revPBE gives Ni substituting for Li in LiSrTiH6 [F-43m] (1 in 4) (remark: doubtful) a total magnetization of the cell of 7 μ_B and a maximum site-projected spin moment of 1.130 μ_B. DFT-LDA gives neutral V_Co in Fe4Co3Pd [No. 229] (32-atom host supercell) a total magnetization of the cell of 64.52 μ_B and a maximum site-projected spin moment of 2.725 μ_B. DFT-LDA predicts that Cu_Mg in MgZnO2 [No. 115] (1 in every 8 substituted) has a total magnetization of the cell of 0.999 μ_B and a maximum site-projected spin moment of 0.549 μ_B. DFT (PBEsol) predicts that Ge_P (site 3 of 7) in Ga4Al4P7As [No. 156] (14.3% Ge-doped) (remark: doubtful) has a total magnetization of the cell of 0.331 μ_B and a maximum site-projected spin moment of 0.113 μ_B. DFT (PBEsol) predicts that N substituting for O (site 1 of 3) in GeSi3O8 [C2/m] (1 in 24) has a total magnetization of the cell of 1 μ_B. DFT (PBE) gives Hg_Al in Cu2GaAlS4 [No. 82] (1 in every 4 substituted) (remark: doubtful) a total magnetization of the cell of 0.120 μ_B and a maximum site-projected spin moment of 0.016 μ_B. vdW-DF predicts that In_Ti in HfTiO4 [No. 26] (1 in every 4 substituted) has a total magnetization of the cell of 1 μ_B and a maximum site-projected spin moment of 0.342 μ_B. DFT-LDA predicts that neutral V_Si (site 1 of 2) in Ge3Si3N8 [No. 5] (28-atom host supercell) has a total magnetization of the cell of 4 μ_B and a maximum site-projected spin moment of 0.262 μ_B. DFT-LDA predicts that Pb_Ga (site 2 of 2) in Ga3Al2N5 [No. 119] (1 in every 15 substituted) (remark: doubtful: the moment doesn't fit the electron count, so bands are partly filled on this k-mesh) has a total magnetization of the cell of 0.787 μ_B and a maximum site-projected spin moment of 0.237 μ_B. DFT-LDA predicts that a neutral Li vacancy (2-fold site) in Li3N [P6/mmm] (under +1% of biaxial strain in the (0001) plane, 32-atom cell) has a total magnetization of the cell of 0.934 μ_B and a maximum site-projected spin moment of 0.138 μ_B. DFT (PBE) predicts that Pt_Fe (8-fold site) in Fe5Rh4Co [No. 83] (10% Pt-doped) has a total magnetization of the cell of 39.05 μ_B and a maximum site-projected spin moment of 3.165 μ_B. r²SCAN+D3(BJ) gives Se_As in zincblende AlAs (1 in every 16 substituted) (remark: doubtful) a total magnetization of the cell of 0.137 μ_B and a maximum site-projected spin moment of 0.002 μ_B.